Calculated properties

LaCoNiP2 in No. 119 was studied in r2SCAN+rVV10 (remark: doubtful: it includes the strain energy of another functional's geometry), where its energy of formation equals -1.06 eV/atom.
Within r2SCAN+D3(BJ), Bi4Te4SeS in No. 10 is found to have an energy of formation of -0.35 eV/atom.